HfF₄(100), reaction Hf* + 4 F* + 4 CH3COOH(g) → Hf vacancy + Hf(CH3COO)4(g) + 4 HF(g) at a top Hf atom (originally bonded to 6 F), in-plane supercell area: 1.52 nm2 by rev-vdW-DF2//r2SCAN+rVV10 (remark: r2SCAN+rVV10 missed its lab check on which materials etch) => overall reaction energy per removed atom 3.24 eV
CoF₂(110), reaction Co* + 2 F* + Al(CH3)3(g) → Co vacancy + CoF(CH3)(g) + AlF(CH3)2(g) at a top Co atom (originally bonded to 5 F), in-plane supercell area: 1.25 nm2 by HSE06-D3(BJ)//r2SCAN+rVV10 (remark: r2SCAN+rVV10 missed its lab check on which materials etch) => overall reaction energy per removed atom 3.58 eV